Calculated properties

* zincblende aluminum phosphide [No. 216], Te_Al center, 12.5% Te doping: r2SCAN meta-GGA cell length a 5.561 angstrom, ⟨dNN⟩ (dopant site, 4-fold coordination) 2.666 angstrom, change in average atomic volume 4.546 %
* Ag1 Ba1 Bi1 S3 [No. 11], (100) surface, 8.2 Å thick film: HSE12 IP 5.55 eV
* Cu1 Sr1 Zn3 [No. 63], (100) surface, 12.0 Å thick film: HSE06 hybrid DFT (remark: doubtful: it includes the strain energy of another functional's geometry) E_surf 0.79 J/m^2
* Ga1 Mg2 [No. 194], (0001) surface, 7.2 Å thick film: HSE06 hybrid DFT workfunction 3.88 eV
* Sr2ZrAlO6 [Fm-3m], neutral Zr vacancy, 40-atom cell: r²SCAN+SOC mean density of states in a window of roughly ±0.4 eV centred on EF 0.809 states/eV per atom
* Pb4 Se5 Sr1 [No. 71]: DFT (PBEsol) (remark: doubtful) me* 0.28 m0
* Ba2 O6 Ti1 Zr1 [No. 225], vanadium on the Ti site, sublattice concentration 1/4: PBEsol+DMFT long-time d-shell moment in the paramagnet (maximum over sites) 0.969 μB, largest instantaneous d-shell magnetic moment 1.530 μB
* ZrTeS4 [C2/m], sheet, 3 layers: r²SCAN+D3(BJ) IP 6.03 eV
* Al5 La1 Rh1 [No. 123], Hg_Al center (3-fold site), sublattice concentration 1/20: mBEEF (remark: doubtful: it includes the strain energy of another functional's geometry) ΔE_sub 0.74 eV
* Al1 As4 In6 P3 [No. 8], Si_As center (site 4 of 4), sublattice concentration 1/12: r2SCAN meta-GGA ΔE_sub 1.25 eV
* Nb1 Ni1 O4 [No. 109]: HISS maximum spin magnetic moment on a single atom 1.051 μB
* Ge6 Mo1 V2 [No. 21], (001) surface, 13.2 Å thick film: DFT (PBEsol) workfunction 4.36 eV
* Al6 Fe5 [No. 71]: r2SCAN meta-GGA (remark: doubtful: it includes the strain energy of another functional's geometry) formation energy from the elements -0.16 eV/atom
* Au1 Rb1 S2 Zn1 [No. 12], Br_S center, sublattice concentration 1/12: GW (G0W0@r²SCAN) calculated ε(lowest unoccupied) − ε(highest occupied) 1.199 eV
* Ca3 S1 Te2 [No. 194], (10-10) surface, 11.0 Å thick film: sX-LDA (remark: doubtful: the cells may differ in a second way, such as a distortion that only some of them made, so their differences needn't come from the stated change) E_vac − E_CBM 3.76 eV
* Fe1 Ga2 Mn2 Ni2 Ru1 [No. 115]: HSE06 hybrid DFT magnetization M 1.52 μB per atom